Computed values

- gaseous GeHMe2Cl⁺, doublet, cation of: chlorodimethylgermane: ωB97X-D3(BJ) Hirshfeld spin on the terminal H bound directly to the central Ge 0.03, minimum stockholder (Hirshfeld) spin population summed over the atoms of one methyl ligand 0.05, max. Hirshfeld spin population per Me ligand 0.65, spin population (Hirshfeld) of the chlorine atom 0.10